Computed values

Task: estimate the HISS result for an O vacancy near the interface of amorphous Al2O3 on bixbyite In2O3(001) (1.2 Å into the amorphous Al2O3 from interface 1, total charge 0, reaction: the O vacancy + H2 → 2 H on its cations) (remark: one path at one site in one model; an end point may not be fully relaxed; more than one step, with one saddle converged; not checked against measurements).
Answer: reverse barrier 1.39 eV

Q: What does HSE06 on r2SCAN geometries give for a Zn atom (bonded to 4 O at 1.89 to 2.19 Å) in amorphous 1:1:4 indium-gallium-zinc oxide (defect-free, quenched sample 3) (remark: such values missed their lab check; a learned potential made the glass; the sign means little, as η is near 1)?
A: The quadrupole coupling C_Q of ⁶⁷Zn is -16.4 MHz.

Task: estimate the HSE result for a defect pair of N at a substitutional site and N at a substitutional site in Si (in its lowest form at each charge).
Answer: lowest principal value of the elastic dipole (positive if it expands the crystal) (charge 0) -35.5 eV, middle principal value of the elastic dipole (positive if it expands the crystal) (charge 0) -35.5 eV and highest principal value of the elastic dipole (positive if it expands the crystal) (charge 0) -2.2 eV

Q: What does LAK give for thiospinel CuZr2S4 (r2SCAN structure)?
A: The ballistic conductance per area (across the (001) plane) is 0.318 ×10¹⁵ S/m², the ballistic conductance per area (across the (110) plane) is 0.341 ×10¹⁵ S/m² and the ballistic conductance per area (across the (111) plane) is 0.351 ×10¹⁵ S/m².

Q: What does scalar-relativistic r2SCAN give for an isolated system of one neutral phosphorus atom and one neutral germanium atom (lowest electronic state found)?
A: The highest occupied orbital energy (0.5 Å apart) is -2.05 eV, the highest occupied orbital energy (0.6 Å apart) is -1.37 eV, the highest occupied orbital energy (0.7 Å apart) is -2.38 eV, the highest occupied orbital energy (0.8 Å apart) is -3.03 eV, the highest occupied orbital energy (0.9 Å apart) is -3.48 eV and the highest occupied orbital energy (1 Å apart) is -3.87 eV.

Task: estimate the PBEsol ΔSCF on r2SCAN+rVV10 geometries result for a surface O atom (bonded to 2 Ru, and to Ge of the adsorbate; 0.5 Å above the adsorbate-free surface's top heavy atom) beside reacted GeCl4 (split into Cl2Ge (on O and Ru) and 2 × Cl (on Ru)) on Ru(0001) with one hcp-bound O atom per four top-layer Ru atoms (2×2 periodicity) (coverage 0.99 per nm²) (remark: its lab check passed, but had no case like this; other products may be lower).
Answer: core-level O 1s binding energy (from the Fermi level, calibrated to one measured line) 530.04 eV

Task: estimate the PBEsol ΔSCF on r2SCAN+rVV10 geometries result for a C atom (in C4H10Ga; bonded to 3 H and C; one of 2 alike) of reacted GaEt3 (split into C4H10Ga (on Al and Ni) and C2H5 (on Al and Ni)) on pristine NiAl(110) (coverage 1.08 per nm²) (remark: not checked against measurements; other products may be lower).
Answer: core-level C 1s binding-energy shift (relative to C bonded to 3 H and C in gaseous GaEt3, after adding the adsorbate-free surface's work function) -0.97 eV

Q: What does transition-state theory on optB88-vdW//r2SCAN+rVV10 give for the reaction toluidine → toluidine* (which only swaps a proton with the surface; toluidine = p-toluidine) on amorphous HfO2 surface with an OH density of 6.7 nm⁻² (1.19 nm² cell, gas at 10 Pa) (remark: r2SCAN+rVV10 missed its lab check on sticking probabilities; one patch of a glass that a learned potential made; other bonds change too; the product can fall back, so it assumes a further step that takes 1 s; the step only swaps a proton, and leaves the molecule whole)?
A: The log10 of the net rate per site in s⁻¹, ignoring competing reactions (150 °C) is -0.9, the log10 of the net rate per site in s⁻¹, ignoring competing reactions (250 °C) is -0.6, the log10 of the net rate per site in s⁻¹, ignoring competing reactions (350 °C) is -2.7 and the log10 of the net rate per site in s⁻¹, ignoring competing reactions (450 °C) is -4.4.

Task: estimate the r2SCAN-D4//ωB97X-D3(BJ) result for the gas-phase dissociative electron attachment e⁻ + Ru(MeCp)(NH2) → Ru(MeCp)⁻ + NH2 (remark: not checked against measurements; a ground state's spin is unsure).
Answer: thermochemical threshold energy at 0 K 3.37 eV

Task: estimate the PBE0-D3(BJ)//ωB97X-D3(BJ) result for the gas-phase dissociative ionization e⁻ + SiH2(NEt2) → SiH(NEt2)⁺ + H + 2 e⁻ (remark: not checked against measurements).
Answer: thermochemical threshold energy at 0 K 9.86 eV

Q: What does r2SCAN with HSE06 band edges give for As on Ba's site in tetragonal BaTiO3 in P4mm (remark: the perfect host is probably unstable at 0 K)?
A: The zero phonon line (electron capture at charge +2) is 2.69 eV, the relaxation energy (electron capture at charge +2) is 1.31 eV, the mean phonon energy (electron capture at charge +2) is 59 meV, the classical barrier to nonradiative capture (electron capture at charge +2) is 0.36 eV and the emission width at 300 K (electron capture at charge +2) is 0.73 eV.

Task: estimate the GGA-PBEsol result for copper as a solute on the (110) face of cubic Mo in Im-3m (unreconstructed, with the step along [1-11], on the vicinal (5 4 -1) surface with terraces 11.5 Å wide, one Cu per 8.1 Å of step, with Cu attached to the step as an adatom) (remark: converged only to about 0.04 eV).
Answer: change in the work function from the clean surface's 0.00 eV

Task: estimate the LAK on r2SCAN geometries result for a Ga atom (bonded to 6 O; to 5 O without the defect; 2.35 Å from the defect) at interstitial H (charge -1; as a hydroxyl; nearest metals Ga at 2.3 Å, Ga at 2.5 Å, In at 2.7 Å, Ga at 2.9 Å and In at 3.1 Å) in amorphous In-Ga-O with In:Ga = 1:2 (remark: such values missed their lab check; a learned potential made the glass; metals trap two of the electrons, and in HSE06 such forms are almost never as stable as charge +1).
Answer: quadrupole coupling C_Q of ⁷¹Ga 10.5 MHz

Task: estimate the r2SCAN on r2SCAN+rVV10 geometries result for Y in place of Ga at the 180° domain wall on (10-10) in wurtzite GaN (the zigzag inversion boundary IDB*, charge 0, one defect per 99 Å² of wall) (remark: not checked against measurements).
Answer: binding energy to the wall (positive if they attract) 0.140 eV and size of its energy difference between the two domains 0.000 eV

Q: What does transition-state theory with Eckart tunneling on r2SCAN-D4//ωB97X-D3(BJ) give for TaBr5 + HI → TaBr4I + HBr (gas-phase protonolysis) (remark: the same calculation in ωB97M-V missed its lab check on rates)?
A: The log10 of the rate constant in cm³ molecule⁻¹ s⁻¹ (100 °C, high-pressure limit) is -15.8, the log10 of the rate constant in cm³ molecule⁻¹ s⁻¹ (200 °C, high-pressure limit) is -15.3, the log10 of the rate constant in cm³ molecule⁻¹ s⁻¹ (300 °C, high-pressure limit) is -14.9 and the log10 of the rate constant in cm³ molecule⁻¹ s⁻¹ (400 °C, high-pressure limit) is -14.6.

Q: What does r2SCAN+rVV10 give for HF-adsorbed fluorinated rutile TiO2(110) (rearranged, terminal + bridging F, 5.2 HF/nm²) (1.15 nm² cell) (remark: a rebuilt layer, which a real surface needn't reach; from a provisional projection; sensitive to the slab's thickness)?
A: The mean H-O ICOHP (added H bonded to 1 O) is -9.33 eV and the mean H-O bond order ICOBI (added H bonded to 1 O) is 0.74.

Task: estimate the HSE result for Sr on the W site in 2H-WSe2.
Answer: distance from the Sr atom to its nearest neighbour, Se (charge 0) 2.78 Å, displacement of the Sr atom from the lattice site (charge 0) 0.04 Å, distance from the Sr atom to its nearest neighbour, Se (charge -1) 2.77 Å and displacement of the Sr atom from the lattice site (charge -1) 0.02 Å

Q: What does r²SCAN give for Al on Si's site next to Mg on Si's site in α-quartz SiO2 in P3221 (charge -1) (remark: such values missed their lab check)?
A: The initial-state O 1s binding-energy shift from the perfect crystal (one atom 1.1 Å from the defect's centre) is 0.84 eV, the initial-state O 1s binding-energy shift from the perfect crystal (one atom 2.1 Å from the defect's centre) is 1.35 eV, the initial-state O 1s binding-energy shift from the perfect crystal (one atom 2.2 Å from the defect's centre) is -1.47 eV, the initial-state O 1s binding-energy shift from the perfect crystal (one atom 2.4 Å from the defect's centre, the lower in value of 2 sorts there) is -2.78 eV, the initial-state O 1s binding-energy shift from the perfect crystal (one atom 2.4 Å from the defect's centre, the higher in value of 2 sorts there) is -1.79 eV and the initial-state O 1s binding-energy shift from the perfect crystal (one atom 3.0 Å from the defect's centre) is -1.74 eV.

Task: estimate the r2SCAN+rVV10 result for tricarbonyl(1,3-cyclohexadiene)ruthenium adsorbed on amorphous Al2O3 surface with an OH density of 7.2 nm⁻² (1.11 nm² cell) (remark: not checked against measurements; one patch of a glass that a learned potential made; the slab has a lower form).
Answer: molecular adsorption energy (negative if bound) -0.94 eV

Q: What does a collision-limit estimate on r2SCAN-D4//PBE0-D3(BJ) with Lindemann falloff give for the gas-phase reaction SiBr3Cl → SiBr3 + Cl (remark: not checked against measurements)?
A: The log10 of an upper bound on the rate constant in s⁻¹ (300 °C, in 100 Pa of N2) is -21.8.

Q: What does LAK give for cubic La3GaBr3 in Pm-3m (r2SCAN structure) (remark: without dispersion, so weakly bound layers or chains may lie too far apart)?
A: The mean Fermi velocity is 5.77 ×10⁵ m/s.

Q: What does one-shot HSE06 on r2SCAN+rVV10 orbitals and geometries give for an isolated slab with 4 metal-atom layers built from bulk ferroelectric Pca21 Hf0.5Zr0.5O2 in the (001) orientation (polar axis c, Hf and Zr in alternate planes, with 1 × (OH⁻ added on the positive face and H⁺ added on the negative face) per 26 Å² cell) (remark: not checked against measurements; sensitive to the arrangement of H; the k-mesh can miss a band edge)?
A: The ionisation energy (polarization's positive face) is 7.19 eV, the ionisation energy (polarization's negative face) is 7.13 eV, the electron affinity (polarization's positive face) is 2.19 eV, the electron affinity (polarization's negative face) is 2.13 eV and the calculated band gap (counting any surface states) is 5.00 eV.

Q: What does r2SCAN-D4//ωB97X-D3(BJ) give for electron attachment to an isolated FeO(OH)2 molecule with dissociation into neutral FeO(OH) and the OH⁻ anion (remark: not checked against measurements; the double hybrid and the other functionals disagree; a ground state's spin is unsure)?
A: The thermochemical threshold energy at 0 K is 1.80 eV.

Task: estimate the r²SCAN result for N occupying the oxygen site in underdense a-InGaZnO4 (ρ = 5.53 g cm⁻³) (at an O site originally bonded to Ga at 1.86 Å, Zn at 1.94 Å, In at 2.32 Å, In at 2.40 Å) (remark: a learned potential made the glass; not checked against measurements, and a related check on crystals missed; one site in one model).
Answer: reaction energy of filling the O vacancy (negative if favourable) (from ½N2, charge 0 when empty and -1 when filled, Fermi level at the conduction band minimum) 0.38 eV and reaction energy of filling the O vacancy (negative if favourable) (from ½N2, charge +2 when empty and -1 when filled, Fermi level at the conduction band minimum) 0.70 eV